Pd(100) with one Pd atom 1.9 Å below the surface replaced by P, P moves off-site on relaxation
functional: r2SCAN+rVV10 on rescaled rev-vdW-DF2 geometries
remark: the same calculation in rev-vdW-DF2 missed its lab check on pure metals
substitutional impurity formation energy (μ_P set by gaseous PH₃ minus 3/2 H₂, μ_Pd by bulk solid Pd): -1.68 eV
energy change on moving the impurity to this site from an equivalent site 3.9 Å below the surface: -0.47 eV

AlMeCl2 adsorbed on bare NiSi(010), in the setting Pnma, whose b is the shortest axis, molecularly adsorbed at 0.89 per nm²
functional: r2SCAN+rVV10
remark: the thin slab distorts; the surface is metastable, as it has a lower form; at best metastable, as a reacted form is lower in r2SCAN+rVV10
Bader charge on the adsorbate (net, positive for electron loss): -0.06 e
work function shift upon adsorption: -0.08 eV

cyclo-[CH(CH₂CH₃)CH₂CH₂CH₂CH₂] on Si-terminated NiSi₂(111)
functional: detailed balance with unit sticking on rev-vdW-DF2
remark: this method missed its lab check on binding energies
log₁₀ of the desorption rate coefficient in s⁻¹ at 200 °C: 11.5
log₁₀ of the desorption rate coefficient in s⁻¹ at 300 °C: 12.4
log₁₀ of the desorption rate coefficient in s⁻¹ at 400 °C: 12.9

α-aluminum(III) oxide (space group R3̄c), silicon incorporated on the oxygen sublattice (Si_{O})
functional: G0W0@r2SCAN + r2SCAN relaxation energies
remark: the host's gap may be too narrow; not converged with the cell's size; not checked against measurements
ε(+/0) − E_v: 5.62 eV
ε(0/−) − E_v: 6.44 eV
ε(−/2−) − E_v: 7.45 eV

gaseous TaH2Cl2, name: dichlorodihydridotantalum
functional: ωB97M-V//ωB97X-D3(BJ)
remark: not checked against measurements
vertical ionization potential: 8.03 eV
first adiabatic ionization energy: 7.78 eV
vertical electron affinity: 1.11 eV
adiabatic EA: 1.43 eV
VDE of the anion: 1.85 eV

hydroxyl-terminated wurtzite ZnO(0001) with bridging OH at a surface density of 5.6 nm⁻², Ga atom (in C2H6Ga; bonded to 2 C, and to 2 O of the surface) of the adsorbed product of the step O-H* + GaMe3 → O-GaMe2* + CH4, coverage 0.92 × 10¹⁴ cm⁻²
functional: PBEsol ΔSCF on r2SCAN+rVV10 geometries
remark: not checked against measurements; the slab has an unscreened polarization field; the product may have lower forms
Ga 2p3/2 BE shift vs. Ga with 3 C neighbors in gaseous Me3Ga: -3.46 eV

bare Ir(111), surface Ir atom (bonded to H and 9 Ir; level with the adsorbate-free surface's top heavy atom; one of 4 alike) beside reacted H2 (split into 2 × H (on Ir)), coverage 0.98 per nm²
functional: r2SCAN ΔSCF on r2SCAN+rVV10 geometries
remark: other products may be lower
Ir 4f7/2 BE (vs. E_F, one-point calibration to experiment): 60.31 eV
Ir 4f7/2 core-level shift with respect to the substrate line: -0.50 eV
initial-state contribution to the substrate-referenced iridium 4f7/2 binding-energy shift: -0.50 eV
final-state contribution to the Ir 4f7/2 core-level shift relative to the substrate peak: 0.00 eV

amorphous In-Ga-Zn oxide (In:Ga:Zn = 2:1:3), O atom (bonded to 1 In and 3 Zn; 3.96 Å from the defect) at interstitial H (charge -1; as a hydroxyl; nearest metals Zn at 2.5 Å, Zn at 2.6 Å, In at 2.7 Å, In at 2.9 Å and Zn at 2.9 Å)
functional: r2SCAN
remark: not checked against measurements; a learned potential made the glass; it may ionize in a larger cell; metals trap two of the electrons, and in HSE06 such forms are almost never as stable as charge +1; without the cell's charged background, about 0.2 eV higher per unit of positive charge; with the core hole its sign may differ
initial-state oxygen 1s core-electron binding energy minus its mean value in the film without defects: -0.10 eV
initial-state oxygen 1s core-electron binding energy minus that of the same atom without the defect: -0.10 eV